- tetragonal Ge₂OSeZr₂ in P4mm: MACE-MPA-0 (machine-learned potential) mean atomic volume 17.3 A^3/atom